Computed values

CaMgS2 [Cmcm] by revTPSS (remark: doubtful) => hole effective mass (harmonic mean over directions) 0.533 mₑ
BaSr3Ca2O6 [C2/m] by r2SCAN+D3(BJ) (remark: doubtful) => hole effective mass (harmonic mean over directions) 0.847 mₑ
AgZnInS3 [Cm] by DFT (PBEsol) (remark: doubtful) => hole effective mass (harmonic mean over directions) 0.975 mₑ
Pb5GeTe6 [C2/m] by HSE06 hybrid DFT (remark: doubtful) => hole effective mass (harmonic mean over directions) 0.119 mₑ
Cd3HgZn2Se6 [Cm] by DFT (PBEsol) => hole effective mass (harmonic mean over directions) 0.104 mₑ, modulus of rigidity (Hill average) 18.56 GPa, Young's modulus (Voigt–Reuss–Hill average) 50.06 GPa, highest zone-center phonon frequency of the computed cell 211.8 cm⁻¹, ν_VRH 0.348, longitudinal wave speed cL in a polycrystal 3.634 km/s
Rb2SiGeH6 [Pm] by DFT (PBEsol) => hole effective mass (harmonic mean over directions) 1.353 mₑ, modulus of rigidity (Hill average) 7.57 GPa, Young's modulus (Voigt–Reuss–Hill average) 19.11 GPa, highest zone-center phonon frequency of the computed cell 1863 cm⁻¹, formation energy referenced to the P21/m phases of RbSiH3 and RbGeH3 0.384 meV per atom, ν_VRH 0.262
TiCrSi3C5 [P3m1] by HSEsol (remark: doubtful) => hole effective mass (harmonic mean over directions) 0.776 mₑ
ZnSiN2 [R-3m] by rMS-RPBEl => hole effective mass (harmonic mean over directions) 0.657 mₑ
CaP2O6 [C2/m] by optPBE-vdW => hole effective mass (harmonic mean over directions) 2.178 mₑ
AlGe3C3N [Pm] by DFT (PBEsol) => hole effective mass (harmonic mean over directions) 0.469 mₑ, modulus of rigidity (Hill average) 138.6 GPa, Young's modulus (Voigt–Reuss–Hill average) 332.9 GPa, highest zone-center phonon frequency of the computed cell 770.7 cm⁻¹, ν_VRH 0.201, calculated Vickers hardness (empirical relation) 20.93 GPa
SrPbSeO6 [P312] by r2SCAN meta-GGA => hole effective mass (harmonic mean over directions) 4.814 mₑ
Ba3Sr3O2S4 [Cm] by BEEF-vdW => hole effective mass (harmonic mean over directions) 0.781 mₑ
ScAgF4 [P4/mmm] by r2SCAN meta-GGA (remark: doubtful) => hole effective mass (harmonic mean over directions) 4.576 mₑ
HgTlGaSnBr4 [Cm] by r2SCAN meta-GGA => hole effective mass (harmonic mean over directions) 0.607 mₑ
K2Au2Se3S [Amm2] by TASK => hole effective mass (harmonic mean over directions) 1.711 mₑ
Sr6Bi3I2Br [C2/m] by r2SCAN meta-GGA => hole effective mass (harmonic mean over directions) 0.444 mₑ, highest zone-center phonon frequency of the computed cell 133.8 cm⁻¹, formation energy referenced to the R-3m phases of Sr2BiI and Sr2BiBr 4.259 meV per atom
AuRhO2 [R-3m] by HLE17 => hole effective mass (harmonic mean over directions) 2.493 mₑ
Ca3BeN2O [P4/mmm] by DFT-LDA => hole effective mass (harmonic mean over directions) 0.687 mₑ
Sr2MgI6 [C2/m] by r2SCAN+rVV10 => hole effective mass (harmonic mean over directions) 0.798 mₑ
Cd3Be3S2Se4 [P3m1] by r2SCAN meta-GGA => hole effective mass (harmonic mean over directions) 0.495 mₑ
LiTaIrAl [F-43m] by r2SCAN+D3(BJ) => hole effective mass (harmonic mean over directions) 0.292 mₑ
CsNaAg2Se2 [P-3m1] by PBEsol+D3(BJ) (remark: doubtful: the gap is so narrow that the bands may be inverted) => hole effective mass (harmonic mean over directions) 0.100 mₑ
CaGa2TiO6 [R3] by r2SCAN meta-GGA (remark: doubtful) => hole effective mass (harmonic mean over directions) 3.017 mₑ
As2Sb2S3Se3 [R3m] by rVV10 => hole effective mass (harmonic mean over directions) 0.284 mₑ
Ba5SSe4 [Immm] by PBEsol+D3(BJ) => hole effective mass (harmonic mean over directions) 0.466 mₑ
In3Al3P2As4 [P3m1] by rMS-RPBEl => hole effective mass (harmonic mean over directions) 0.175 mₑ
InCdBiBr5Cl [P1] by DFT (PBEsol) => hole effective mass (harmonic mean over directions) 0.645 mₑ, modulus of rigidity (Hill average) 5.33 GPa, Young's modulus (Voigt–Reuss–Hill average) 14.42 GPa, highest zone-center phonon frequency of the computed cell 192.0 cm⁻¹, formation energy referenced to the P312 phases of InCdBiCl6 and InCdBiBr6 0.542 meV per atom, ν_VRH 0.352
CsCuClI [Cmcm] by r2SCAN meta-GGA (remark: doubtful) => hole effective mass (harmonic mean over directions) 1.718 mₑ
CsAuTeSe2 [C2/c] by PBEsol+D3(BJ) (remark: doubtful: the gap is so narrow that the bands may be inverted) => hole effective mass (harmonic mean over directions) 0.417 mₑ
Mg2AuGaSe4 [I-42m] by r2SCAN meta-GGA (remark: doubtful) => hole effective mass (harmonic mean over directions) 0.566 mₑ
chalcopyrite BeGeN2 by r2SCAN meta-GGA => hole effective mass (harmonic mean over directions) 0.525 mₑ
As4O5 [P21/m] by HSE06+D3(BJ) (remark: doubtful) => hole effective mass (harmonic mean over directions) 3.431 mₑ